Calculated properties

crystal & space group & system & theory & remark & result & measured \\
\hline
BaPb2F6 & Immm & at 5 GPa & GGA-PBEsol & - & calculated band gap E$_{g}$ 4.38 eV & - \\
3R-TaSe2 & R3m & - & LDA (VWN) & - & average DOS within approximately ±0.2 eV of the Fermi level 0.818 states/eV per atom; average band velocity magnitude at E$_{F}$ 2.638 10⁵ m/s & - \\
lithium silicofluoride & P-31m & - & HSE & doubtful: it includes the strain energy of another functional's geometry & enthalpy of formation -3.24 eV per atom & Li2SiF6 (P321): formation enthalpy -2880 kJ/mol (298.15 K) \\
Ga2SbBi & P-4m2 & - & r²SCAN & - & G$_{H}$ 28.07 GPa; Young's modulus (Voigt–Reuss–Hill average) 70.33 GPa; elastic stiffness coefficient c$_{11}$ 88.62 GPa; elastic stiffness coefficient c$_{12}$ 19.08 GPa; elastic stiffness coefficient c$_{13}$ 34.16 GPa; elastic stiffness coefficient c$_{33}$ 74.75 GPa & - \\
tricalcium dinitride & P-3m1 & under biaxial strain of +1.2% in the (10-10) plane & GGA-PBEsol & - & strain-induced change in total energy 0.769 meV per atom; half-trace of the in-plane stress tensor (compression negative) 0.622 GPa & - \\
ditantalum silicide & I4/mcm & - & SevenNet-l3i5 (machine-learned potential) & - & wavenumber of the lowest-lying optical phonon at the Brillouin zone centre (negative if imaginary) 80.84 cm⁻¹ & - \\
AgBS$_{2}$ & I-42d & - & PET-OMat-S+D3(BJ) (machine-learned potential) & - & enthalpy of formation -0.35 eV per atom & - \\
Co$_{3}$NiGeSi$_{3}$ & R3 & - & GGA-PBEsol & - & wavenumber of the lowest-lying optical phonon at the Brillouin zone centre (negative if imaginary) 170.2 cm⁻¹ & - \\